- Mg3VO4 (space group Cmmm): SevenNet-0 (machine-learned potential) bulk elastic modulus 117 GPa
- SrRuSe₃ (space group Pnma, #62): r2SCAN bulk elastic modulus 66 GPa
- CsGeO₆Cl (space group P312, #149): r2SCAN bulk elastic modulus 70 GPa
- LaAu (space group R3̄m, #166): PET-OMat-S (machine-learned potential) (remark: doubtful: it relaxed to a cell whose proportions differ from the given one's by over 8%) bulk elastic modulus 57 GPa